Simulation summary

Task: estimate the r2SCAN+rVV10 result for rhombohedral ordered YTe0.5Se0.125S0.375 [No. 166].
Answer: imaginary part of the dielectric constant due to interband transitions at 3 eV 4.4 and imaginary part of the dielectric constant due to interband transitions at 5 eV 7.5

Q: What does DFT (r2SCAN) give for BaPd2GeSb [P4/nmm]?
A: The calculated band gap is 0.0 eV.